r2SCAN shifted to the HSE06 gap predicts that Sr3MoO6 [P2_1/c] has a refractive index at 589 nm (at 58° from a) of 2.14, a refractive index at 589 nm (at 23° from c) of 2.16 and a refractive index at 589 nm (along b) of 2.17.